Simulation summary

RPBE ΔSCF on r2SCAN+rVV10 geometries run on bare cubic TaN(100), distorted, surface Ta atom (bonded to 5 N, and to C of the adsorbate; 0.6 Å below the adsorbate-free surface's top heavy atom; one of 2 alike) beside intact adsorbed hexafluoroacetylacetone (enol), coverage 0.65 per nm² (remark: its lab check passed, but had no case like this; the thin slab distorts; the surface is metastable, as it has a lower form; the slab is probably too thin, so it may be 0.4 eV off) finished: Ta 4f7/2 relative binding energy (substrate line set to zero) = -0.26 eV